Au4 Cu1 Ga3 La2 (P-4m2) by PBEsol => bulk modulus B_0 107 GPa
N2 Ti1 Zr1 (C2/m), (010)-oriented surface, 4.7 Å thick by PBEsol => specific surface energy 2.96 J/m²
MgRhSi2 (Cmcm), neutral Si vacancy, 32-atom cell, from the pure elements by HSE06 (remark: doubtful: it includes the strain energy of another functional's geometry) => E_form 1.52 eV
Al3 Cu4 W1, (110) thin film, about 8 Å thick, with tantalum in place of the outermost aluminum by PBEsol => density of states within about 0.2 eV of the Fermi energy 0.673 states/eV per atom
Ag1 K1 Se1 (P4/nmm), Cd on the Ag site (Cd_Ag), on 1 of 8 sublattice sites by HSE06 (remark: doubtful: it includes the strain energy of another functional's geometry) => ΔE_sub 0.68 eV
NbO-type MoN by HSE06 => density of states within about 0.4 eV of the Fermi energy 0.281 states/eV per atom
CaCuBN (P4/nmm), Na substituting for Ca, 1 in 8 by HSE06 => density of states within about 0.4 eV of the Fermi energy 0.239 states/eV per atom
Sc4 Sr1 Zn5 (P4/mmm), (110)-oriented surface, 4.8 Å thick by PBEsol => electron work function 3.38 eV
C1 Ta2 (Pnma) by LAK => density of states within about 0.4 eV of the Fermi energy 0.208 states/eV per atom
Mg1 Sc2 Se1 (R-3m) by PET-OMat-S (machine-learned potential) (remark: without LO-TO splitting) => highest phonon wavenumber at q = 0 (without LO–TO splitting) 269 cm^-1
Ge1 Rh2 Si1 Sr2 (P4mm), Ca on the Sr site (Ca_Sr) (next to 4 Rh and 4 Si), on 1 of 8 sublattice sites by PBEsol => a 4.092 angstrom, lattice constant c 8.269 angstrom, average bond length at the dopant site (8 nearest neighbors) 3.114 angstrom, change in cell volume per atom -2.191 %
Co1 Ru1 Si3 V1 (R3m), Cu on the Ru site (Cu_Ru), on 1 of 4 sublattice sites by HSE12s => density of states within about 0.4 eV of the Fermi energy 0.366 states/eV per atom